formula, space group, case, method, PBE0 band gap with 19% exact exchange [eV]
lithium barium niobium nitride (Li3Ba2NbN4), "C2/c, no. 15", share: 19, PBE0 with 19% exact exchange, 3.72